First-principles data

Within DFT (PBEsol), the band of the Si-H stretch of SiH3 bonded to Si (the lower in wavenumber of 2 such; one mode per cell) at the reacting site after the step Si2H6(g) → Si2H5* + H* (at neighbouring atoms of two dimers in one row (bare Ge and bare Ge)) on clean Ge(001)-2×1 (2.6 nm² cell) (remark: not checked against measurements; the product may have lower forms; rough, from few k-points) is found to have an absolute IR intensity A per cell (E ∥ surface, both directions summed) of 290 km/mol.